Simulation summary

Calculations on Cl2IIr (P-1) with r2SCAN+rVV10 yield an in-plane electron effective mass of 2.4 m_0, an electron effective mass for density of states calculations of 5.7 m_0, a conduction band effective density of states Nc at 300 K of 3.4e+20 per cm³, an energy separation to the next conduction band of 0.12 eV, a hole mass of 1.8 m_0 and an in-plane hole mass of 1.4 m_0.
Calculations on Sc2Mn2GeSiC (Cm) with DFT (r2SCAN) yield a magnetic moment of 0.05 Bohr magnetons per atom.
With DFT (r2SCAN), we obtain for half-Heusler HfPdSn a bulk modulus K of 135 GPa.
With DFT (r2SCAN), we obtain for InS6Y3 (Cmc2_1) an energy separation between the two highest valence bands of 0.19 eV.
Calculations on 121Sb Mössbauer spectroscopy of Ni2Sb2ScY (Pm) with DFT (r2SCAN) yield an average isomer shift relative to InSb of 2.30 mm/s.
With DFT (r2SCAN), we obtain for Hf4NbSn3 (I4/mcm) an interband contribution to ε2 at 0.5 eV of 51, an interband contribution to ε2 at 0.75 eV of 41, an interband contribution to ε2 at 1 eV of 28, an interband contribution to ε2 at 1.25 eV of 23, an interband contribution to ε2 at 1.5 eV of 19 and an interband contribution to ε2 at 2 eV of 15.
With DFT (r2SCAN), we obtain for Mo4V4W3 (I4/mmm) a V 3d projected DOS at the Fermi level (states/eV per V atom) of 0.63, a W 5d projected DOS at the Fermi level (states/eV per W atom) of 0.27 and a Mo 4d projected DOS at the Fermi level (states/eV per Mo atom) of 0.41.
With DFT (r2SCAN), we obtain for BiSb2Sc8 (C2/m) a ΔEf of -0.56 eV per atom.
With r2SCAN+U, we obtain for Li2CdFeF6 (P1) a volume of 11.3 Å³ per atom.
With DFT (r2SCAN), we obtain for ThAsS (P4/nmm) a real part of the dielectric function at 633 nm of 1.8 and an ε″(633 nm) of 5.1.
Calculations on TlAg2CoF8 (P2/m) with r2SCAN+U shifted to the HSE06 gap yield a principal index of refraction at λ = 589 nm with vibration direction 44° from c of 1.79, a nb(589 nm) of 1.99 and a 589 nm refractive index along an indicatrix axis inclined at 45° to a of 2.79.
Calculations on MgPt3B (C2) with DFT (r2SCAN) yield a calculated band-gap energy of 0.00 eV.